Calculated properties

| Compound | Theory | Remark | E_seg relative to the most stable bulk Al site (negative = bound) [eV] |
|---|---|---|---|
| H diffusion along the Σ3 (112)[1-10] symmetric tilt grain boundary in fcc Al | PBEsol | the same calculation in r2SCAN missed its lab check | -0.23 |